Calculated properties

Formula, Space group, Case, Method, Remark, Result
trigonal Cd2Be4S3Se3, "P3m1, No. 156", -, r²SCAN+rVV10, doubtful: it includes the strain energy of another functional's geometry, ΔHf -0.89 eV/atom
tetragonal Sr4AuGa, "P4/mmm, No. 123", -, LDA+SOC, -, "near-Fermi-level density of states (DOS, window half-width ≈ 0.2 eV) 0.868 states/eV per atom"
hexagonal VCrIr3Mn3, "P-6m2, No. 187", -, PBEsol+DMFT, -, largest long-lived d-shell local moment in the paramagnetic state 1.023 μB; maximum instantaneous local moment of a d shell 2.338 μB; quasiparticle mass renormalization 1.770
trigonal Rb3ClBr2, "P-3m1, No. 164", -, WC, -, electron effective mass m* 0.40 mₑ
rhombohedral HgMg3TeSe3, "R3m, No. 160", -, MS0, -, alloy formation enthalpy from the P-43m parent compounds HgMg3Se4 and HgMg3Te4 13.14 meV/atom
cubic CuZnIn, "F-43m, No. 216", -, SCAN, -, V/N 17.6 A^3/atom
tetragonal MgB2GeN4, "I-42m, No. 121", under uniaxial strain of -1.2% in the [100] direction, PBEsol, -, static k value 11.2
hexagonal TaTi3CN3, "P-6m2, No. 187", -, PBEsol, doubtful, "near-Fermi-level density of states (DOS, window half-width ≈ 0.2 eV) 0.482 states/eV per atom"
trigonal BaInAlGe2, "P3m1, No. 156", -, PET-OMAD-S (machine-learned potential), -, arithmetic mean of the Voigt and Reuss shear moduli 21.44 GPa; aggregate Young's modulus Y (VRH) 55.84 GPa; elastic stiffness constant C11 85.22 GPa; elastic stiffness constant C12 27.49 GPa; elastic stiffness constant C13 31.46 GPa; elastic stiffness constant C33 72.64 GPa
trigonal Pb2SnSe2Te, "P-3m1, No. 164", under biaxial strain of +4.5% in the (10-10) plane, HISS, -, V/N 31.7 A^3/atom
orthorhombic ordered GaP0.5Sb0.5, "Pmc2_1, No. 26", -, TM, doubtful: the cell isn't fully relaxed, ΔHf -0.18 eV/atom
monoclinic Sr2Ca2Mg2AsP3, "Cm, No. 8", -, PBEsol, -, hole effective mass mh* harmonically averaged over directions 0.371 mₑ; arithmetic mean of the Voigt and Reuss shear moduli 32.02 GPa; aggregate Young's modulus Y (VRH) 78.34 GPa; Γ-point frequency of the computational cell's topmost phonon branch 345.4 1/cm; alloy formation enthalpy from the Cmc21 parent compounds SrCaMgP2 and SrCaMgAs2 2.075 meV/atom; Voigt-Reuss-Hill Poisson ratio ν_VRH 0.223
tetragonal RuRh4Al5, "P4/m, No. 83", -, mBEEF, -, "near-Fermi-level density of states (DOS, window half-width ≈ 0.2 eV) 0.147 states/eV per atom"
cubic V3Al, "Pm-3n, No. 223", -, PBEsol, -, "near-Fermi-level density of states (DOS, window half-width ≈ 0.2 eV) 1.841 states/eV per atom; spin polarisation of the electronic states near the Fermi level 1.23 %; maximum spin magnetic moment on a single atom 0.138 μB"
tetragonal ZrTiPt2Si2, "P-4m2, No. 115", under biaxial strain of -1.5% in the (001) plane, LAK, -, computed bandgap energy 1.23 eV
tetragonal Cs2Sr2PBi, "P4mm, No. 99", under biaxial strain of +1.5% in the (100) plane, r2SCAN, doubtful, mean electronic dielectric constant ε∞ 5.706; direction-averaged n(0) 2.389